Relaxed structures from a DFT study of Cr at the Σ5 (001) twist grain boundary in fcc Rh

They can include metastable forms and reference structures, such as a clean host or a free molecule. Learned potentials proposed many of the starting structures, and made any amorphous part.

A slab (CrRh149, net moment 0.1 μB), relaxed in r2SCAN with the first 20 atoms held:
150
Lattice="6.0093 6.0093 0 -6.0093 6.0093 0 0 0 39.71" pbc="T T F"
Rh 0.605 3.029 19.661
Rh -1.831 4.188 19.656
Rh 4.178 4.187 19.656
Rh -4.195 5.39 19.652
Rh 1.814 5.39 19.652
Rh -3.036 7.826 19.664
Rh 2.973 7.825 19.664
Rh 0.605 9.038 19.661
Rh -0.605 6.606 19.913
Rh 5.404 6.606 19.913
Rh -3.582 3.59 21.702
Rh 2.427 3.589 21.702
Rh -1.147 4.804 21.945
Rh -2.357 7.175 21.948
Rh 3.652 7.175 21.948
Rh -1.147 10.813 21.945
Rh 0.012 2.368 21.956
Rh -4.791 6.016 21.954
Rh 1.218 6.016 21.954
Rh 0.012 8.377 21.956
Rh 1.193 1.199 6.488
Rh -1.21 2.401 6.488
Rh 2.395 3.603 6.488
Rh -0.008 4.805 6.488
Rh -2.412 6.007 6.488
Rh 3.598 6.007 6.487
Rh 1.193 7.208 6.488
Rh -1.21 8.41 6.488
Rh 2.395 9.612 6.488
Rh -0.008 10.814 6.488
Rh 0.593 3.002 8.309
Rh -1.812 4.204 8.309
Rh 4.198 4.204 8.309
Rh -4.215 5.406 8.309
Rh 1.794 5.406 8.309
Rh -0.609 6.608 8.309
Rh 5.4 6.608 8.309
Rh -3.013 7.81 8.309
Rh 2.997 7.81 8.309
Rh 0.593 9.011 8.309
Rh 1.193 1.198 10.216
Rh -1.21 2.401 10.216
Rh 2.395 3.603 10.214
Rh -0.009 4.805 10.216
Rh -2.412 6.008 10.216
Rh 3.598 6.008 10.216
Rh 1.193 7.207 10.216
Rh -1.209 8.411 10.216
Rh 2.395 9.613 10.214
Rh -0.009 10.814 10.216
Rh 0.592 3.002 12.124
Rh -1.811 4.204 12.124
Rh 4.198 4.204 12.124
Rh -4.215 5.407 12.124
Rh 1.794 5.407 12.124
Rh -0.61 6.608 12.129
Rh 5.4 6.608 12.129
Rh -3.013 7.809 12.124
Rh 2.996 7.809 12.124
Rh 0.592 9.012 12.124
Rh 1.193 1.206 14.023
Rh -1.216 2.401 14.024
Rh 2.394 3.604 14.02
Rh -0.003 4.806 14.024
Rh -2.413 6.001 14.023
Rh 3.596 6.001 14.024
Rh 1.193 7.215 14.023
Rh -1.216 8.411 14.024
Rh 2.394 9.613 14.02
Rh -0.003 10.816 14.024
Rh 0.583 3 15.922
Rh -1.804 4.206 15.921
Rh 4.205 4.206 15.921
Rh -4.218 5.415 15.923
Rh 1.792 5.415 15.923
Rh -0.611 6.609 15.921
Rh 5.399 6.609 15.921
Rh -3.012 7.803 15.923
Rh 2.998 7.803 15.923
Rh 0.583 9.01 15.922
Rh 1.179 1.197 17.841
Rh -1.208 2.391 17.84
Rh 2.393 3.603 17.8
Rh -0.014 4.819 17.837
Rh -2.4 6.013 17.838
Rh 3.61 6.013 17.838
Rh 1.18 7.207 17.841
Rh -1.208 8.4 17.839
Rh 2.393 9.612 17.8
Rh -0.014 10.828 17.837
Rh -0.57 0.584 23.809
Rh -1.785 2.992 23.77
Rh 0.645 4.186 23.772
Rh -2.977 5.378 23.77
Rh 3.033 5.381 23.77
Rh -0.571 6.591 23.81
Rh -4.17 7.808 23.774
Rh 1.837 7.809 23.774
Rh -1.785 9.001 23.769
Rh 0.643 10.196 23.771
Rh 0.034 2.396 25.685
Rh -3.576 3.589 25.686
Rh 2.437 3.589 25.686
Rh -1.173 4.782 25.685
Rh -4.769 5.99 25.684
Rh 1.241 5.99 25.685
Rh -2.379 7.194 25.685
Rh 3.629 7.197 25.685
Rh 0.031 8.404 25.685
Rh -1.174 10.795 25.685
Rh -0.569 0.587 27.585
Rh -1.772 2.982 27.58
Rh 0.634 4.196 27.584
Rh -2.969 5.389 27.582
Rh 3.041 5.393 27.584
Rh -0.57 6.592 27.587
Rh -4.178 7.795 27.582
Rh 1.826 7.796 27.584
Rh -1.772 8.992 27.579
Rh 0.629 10.206 27.581
Rh 0.025 2.381 29.483
Rh -3.569 3.596 29.479
Rh 2.433 3.593 29.489
Rh -1.167 4.793 29.493
Rh -4.776 5.993 29.492
Rh 1.234 5.993 29.503
Rh -2.381 7.2 29.483
Rh 3.632 7.193 29.493
Rh 0.033 8.393 29.493
Rh -1.164 10.794 29.483
Rh -0.573 0.59 31.39
Rh -1.772 2.989 31.39
Rh 0.638 4.199 31.413
Rh -2.972 5.386 31.388
Rh 3.024 5.398 31.415
Rh -0.56 6.587 31.417
Rh -4.169 7.798 31.389
Rh 1.828 7.785 31.414
Rh -1.772 8.999 31.39
Rh 0.626 10.195 31.388
Rh 0.045 2.394 33.217
Rh 2.445 3.572 33.224
Rh -1.189 4.78 33.223
Rh -4.777 5.992 33.203
Rh -2.366 7.181 33.217
Rh 3.655 7.207 33.223
Rh 0.02 8.414 33.224
Rh 2.421 9.592 33.217
Rh -1.177 10.814 33.217
Cr 1.233 5.993 33.27
